Formula & Space group & Case & Functional & Remark & Highest phonon wavenumber at q = 0 (without LO–TO splitting) [cm⁻¹] \\
\hline
YS & Fm-3m & on the lattice of YSe & DFT-PBEsol & without LO-TO splitting & 232 \\